According to B3LYP-D4/C-PCM with no outer waters, the [Bi(C3H4N2)(H2O)7]3+ cation in aqueous media (dodecahedral, singlet, ligand bound by 1 ring N, protonated at ring N; ligand, in any protonation state: imidazole) has a Bi–N(ring) distance of 2.382 angstrom, a length of the shortest Bi–OH₂ bond of 2.496 angstrom and a longest Bi–O(aqua) distance of 2.678 angstrom.
At the B3LYP-D4/C-PCM with no outer waters level, aqueous [Bi(C3H4N2)(OH)(H2O)4]²⁺ (pentagonal pyramidal, singlet, ligand bound by 1 ring N, protonated at ring N; ligand, in any protonation state: pyrazole) shows a Bi–N(ring) distance of 2.412 angstrom, a bond length R(Bi–OH) of 2.116 angstrom, a length of the shortest Bi–OH₂ bond of 2.518 angstrom and a longest Bi–O(aqua) distance of 2.589 angstrom.